MgZn3Se3Te (R3m) / PET-MAD-S 1.6 (machine-learned potential) / shear modulus (Hill average) 24.32 GPa / Young's modulus (Hill average) 63.23 GPa / elastic constant C11 91.09 GPa / elastic constant C12 35.49 GPa / elastic constant C13 30.17 GPa / elastic constant C33 100.6 GPa
Co2PtNi2 (C2/m) / optB86b-vdW / density of states within about 0.2 eV of the Fermi level 1.173 states/eV per atom / spin polarisation near the Fermi level -70.20 % / largest spin moment on one atom 1.689 μB
orthorhombic PtNi5 (Cmmm), lattice parameters set to CoNi5 values / PBEsol / density of states within about 0.2 eV of the Fermi level 1.509 states/eV per atom / spin polarisation near the Fermi level -66.68 % / largest spin moment on one atom 0.648 μB
Nb (Fddd) / MEAM (force field) (remark: doubtful: it relaxed to a cell whose proportions differ from the given one's by over 8%; without LO-TO splitting) / top optical phonon 98 cm-1